{"compound": "orthorhombic TaMoPt2Al4", "space_group": "Pmmm", "method": "PET-OMAD-S (machine-learned potential)", "G_VRH [GPa]": 64.10, "aggregate Young's modulus Y (VRH) [GPa]": 171.7, "Poisson's ratio (Hill)": 0.340, "longitudinal acoustic velocity (polycrystalline average) [km/s]": 4.957, "shear sound speed (polycrystalline) [km/s]": 2.443, "Debye temperature from elastic wave velocities [K]": 331.3}
{"compound": "rhombohedral W2Co3Cu", "space_group": "R-3m", "method": "SevenNet-l3i5 (machine-learned potential)", "G_VRH [GPa]": 127.6, "aggregate Young's modulus Y (VRH) [GPa]": 332.9, "elastic stiffness coefficient c11 [GPa]": 486.4, "elastic stiffness coefficient c12 [GPa]": 182.6, "elastic stiffness coefficient c13 [GPa]": 198.9, "elastic stiffness coefficient c33 [GPa]": 420.5}
{"compound": "triclinic SiGe3S8", "space_group": "P1", "method": "rVV10", "G_VRH [GPa]": 9.22, "aggregate Young's modulus Y (VRH) [GPa]": 23.79, "ω_max(Γ) of the simulation cell [1/cm]": 518.8, "mixing enthalpy with respect to P21/c SiS2 and P21/c GeS2 [meV atom⁻¹]": 0.853, "Poisson's ratio (Hill)": 0.290}
{"compound": "tetragonal ScHfO", "space_group": "P4/nmm", "method": "SevenNet-0 (machine-learned potential)", "G_VRH [GPa]": 33.01, "aggregate Young's modulus Y (VRH) [GPa]": 92.65, "elastic stiffness coefficient c11 [GPa]": 170.6, "elastic stiffness coefficient c12 [GPa]": 140.3, "elastic stiffness coefficient c13 [GPa]": 157.3, "elastic stiffness coefficient c33 [GPa]": 221.6}